[DFT-HSE06] ZnO, copper–lithium complex (Cu_Zn–Li_i), charge +1, spin 1/2, about C1 symmetry, nucleus: Cu with 4 O at 1.87 to 2.29 Å and 1 Li at 2.41 Å, part of the defect and with the most spin (remark: transition-metal guests' couplings missed their lab check; the orbital term is left out, and may be large): axial hyperfine parameter b of copper-63 (A∥ = a_iso + 2b) = -270 MHz